## hcp rhenium
DFT-r2SCAN results
Re RMS displacement per axis at 298 K: 0.053 Å

## S4V2Zn in Ima2, no. 46
DFT-r2SCAN results
Zn RMS displacement per axis at 298 K: 0.089 Å
V RMS displacement per axis at 298 K: 0.077 Å
S RMS displacement per axis at 298 K: 0.079 Å

## CaIrO6Pt in P-31c, no. 163
DFT-r2SCAN results
Ca RMS displacement per axis at 298 K: 0.084 Å
Pt RMS displacement per axis at 298 K: 0.064 Å
Ir RMS displacement per axis at 298 K: 0.065 Å
O RMS displacement per axis at 298 K: 0.087 Å

## hcp Ag in P63/mmc
DFT-r2SCAN results
Ag RMS displacement per axis at 298 K: 0.099 Å

## mullite-type Al2Bi2Ga2O9
DFT-r2SCAN results
Bi RMS displacement per axis at 298 K: 0.074 Å
Ga RMS displacement per axis at 298 K: 0.066 Å
Al RMS displacement per axis at 298 K: 0.065 Å
O RMS displacement per axis at 298 K: 0.083 Å

## titanium tetrachloride in P21/c, no. 14
r2SCAN+rVV10 results
Ti RMS displacement per axis at 298 K: 0.173 Å
Cl RMS displacement per axis at 298 K: 0.215 Å

## CrPTi in P-62m, no. 189
DFT-r2SCAN results
Ti RMS displacement per axis at 298 K: 0.062 Å
Cr RMS displacement per axis at 298 K: 0.055 Å
P RMS displacement per axis at 298 K: 0.058 Å

## lizardite H4Mg3O9Si2 in P63cm, no. 185
r2SCAN+rVV10 results
Mg RMS displacement per axis at 298 K: 0.081 Å
H RMS displacement per axis at 298 K: 0.165 Å
Si RMS displacement per axis at 298 K: 0.068 Å
O RMS displacement per axis at 298 K: 0.085 Å

## CaAs2O6 in P63/mcm
DFT-r2SCAN results
Ca RMS displacement per axis at 298 K: 0.078 Å
As RMS displacement per axis at 298 K: 0.060 Å
O RMS displacement per axis at 298 K: 0.075 Å

## O8Sr6Ta in Fm-3m, no. 225
DFT-r2SCAN results
Sr RMS displacement per axis at 298 K: 0.098 Å
Ta RMS displacement per axis at 298 K: 0.065 Å
O RMS displacement per axis at 298 K: 0.093 Å

## CsErTe3Zn in Cmcm, no. 63
r2SCAN+rVV10 results
Cs RMS displacement per axis at 298 K: 0.156 Å
Er RMS displacement per axis at 298 K: 0.113 Å
Zn RMS displacement per axis at 298 K: 0.131 Å
Te RMS displacement per axis at 298 K: 0.114 Å

## HoSe2Tl in R-3m, no. 166
r2SCAN+rVV10 results
Tl RMS displacement per axis at 298 K: 0.148 Å
Ho RMS displacement per axis at 298 K: 0.093 Å
Se RMS displacement per axis at 298 K: 0.096 Å

## BiFeSbO6 in P312
r2SCAN+U results
Bi RMS displacement per axis at 298 K: 0.068 Å
Fe RMS displacement per axis at 298 K: 0.069 Å
Sb RMS displacement per axis at 298 K: 0.060 Å
O RMS displacement per axis at 298 K: 0.083 Å

## bismuth phosphate in P21/m, no. 11
DFT-r2SCAN results
Bi RMS displacement per axis at 298 K: 0.085 Å
P RMS displacement per axis at 298 K: 0.076 Å
O RMS displacement per axis at 298 K: 0.107 Å

## Ba3CrHf2O9 in C2/m, no. 12
r2SCAN+U results
Ba RMS displacement per axis at 298 K: 0.073 Å
Cr RMS displacement per axis at 298 K: 0.057 Å
Hf RMS displacement per axis at 298 K: 0.053 Å
O RMS displacement per axis at 298 K: 0.079 Å

## ordered ZnSe0.25S0.75 in R3m, no. 160
DFT-r2SCAN results
Zn RMS displacement per axis at 298 K: 0.105 Å
Se RMS displacement per axis at 298 K: 0.094 Å
S RMS displacement per axis at 298 K: 0.091 Å

## manganese aluminate spinel
r2SCAN+U results
Mn RMS displacement per axis at 298 K: 0.067 Å
Al RMS displacement per axis at 298 K: 0.060 Å
O RMS displacement per axis at 298 K: 0.066 Å

## lanthanum oxyselenide in P-3m1, no. 164
DFT-r2SCAN results
La RMS displacement per axis at 298 K: 0.070 Å
O RMS displacement per axis at 298 K: 0.087 Å
Se RMS displacement per axis at 298 K: 0.082 Å

## BaO5PtSm2 in P4/mbm, no. 127
DFT-r2SCAN results
Ba RMS displacement per axis at 298 K: 0.090 Å
Sm RMS displacement per axis at 298 K: 0.065 Å
Pt RMS displacement per axis at 298 K: 0.058 Å
O RMS displacement per axis at 298 K: 0.091 Å

## potassium pyrosulfate in C2/c, no. 15
DFT-r2SCAN results
K RMS displacement per axis at 298 K: 0.158 Å
S RMS displacement per axis at 298 K: 0.128 Å
O RMS displacement per axis at 298 K: 0.162 Å

## AsCa2OSbSr2 in I4mm, no. 107
r2SCAN+rVV10 results
Sr RMS displacement per axis at 298 K: 0.103 Å
Ca RMS displacement per axis at 298 K: 0.091 Å
Sb RMS displacement per axis at 298 K: 0.085 Å
As RMS displacement per axis at 298 K: 0.092 Å
O RMS displacement per axis at 298 K: 0.095 Å

## Bi3BrSe4 in C2/m, no. 12
r2SCAN+rVV10 results
Bi RMS displacement per axis at 298 K: 0.131 Å
Se RMS displacement per axis at 298 K: 0.119 Å
Br RMS displacement per axis at 298 K: 0.144 Å

## Hf3Si2 in P4/mbm, no. 127
DFT-r2SCAN results
Hf RMS displacement per axis at 298 K: 0.058 Å
Si RMS displacement per axis at 298 K: 0.063 Å

## BaSr2In6O12 in P-6
DFT-r2SCAN results
Ba RMS displacement per axis at 298 K: 0.100 Å
Sr RMS displacement per axis at 298 K: 0.074 Å
In RMS displacement per axis at 298 K: 0.066 Å
O RMS displacement per axis at 298 K: 0.082 Å

## epsilon-diiron nitride in P-31m, no. 162
DFT-r2SCAN results
Fe RMS displacement per axis at 298 K: 0.073 Å
N RMS displacement per axis at 298 K: 0.072 Å

## PrInO3 in Pnma
DFT-r2SCAN results
Pr RMS displacement per axis at 298 K: 0.074 Å
In RMS displacement per axis at 298 K: 0.063 Å
O RMS displacement per axis at 298 K: 0.088 Å

## GaInMgSe4 in I-4, no. 82
r2SCAN+rVV10 results
Mg RMS displacement per axis at 298 K: 0.122 Å
In RMS displacement per axis at 298 K: 0.115 Å
Ga RMS displacement per axis at 298 K: 0.108 Å
Se RMS displacement per axis at 298 K: 0.111 Å

## B2GaLi3O6 in P-1, no. 2
DFT-r2SCAN results
Li RMS displacement per axis at 298 K: 0.112 Å
Ga RMS displacement per axis at 298 K: 0.079 Å
B RMS displacement per axis at 298 K: 0.081 Å
O RMS displacement per axis at 298 K: 0.094 Å

## sillimanite-type lithium zinc fluorosulfate
DFT-r2SCAN results
Li RMS displacement per axis at 298 K: 0.139 Å
Zn RMS displacement per axis at 298 K: 0.100 Å
S RMS displacement per axis at 298 K: 0.084 Å
O RMS displacement per axis at 298 K: 0.116 Å
F RMS displacement per axis at 298 K: 0.102 Å

## yttrium fluoride in Cmcm, no. 63
DFT-r2SCAN results
Y RMS displacement per axis at 298 K: 0.068 Å
F RMS displacement per axis at 298 K: 0.088 Å

## ClO3SrV in Pnma, no. 62
DFT-r2SCAN results
Sr RMS displacement per axis at 298 K: 0.106 Å
V RMS displacement per axis at 298 K: 0.080 Å
O RMS displacement per axis at 298 K: 0.105 Å
Cl RMS displacement per axis at 298 K: 0.113 Å

## BaBi2Mo4O16 in C2/c, no. 15
DFT-r2SCAN results
Ba RMS displacement per axis at 298 K: 0.117 Å
Bi RMS displacement per axis at 298 K: 0.102 Å
Mo RMS displacement per axis at 298 K: 0.094 Å
O RMS displacement per axis at 298 K: 0.119 Å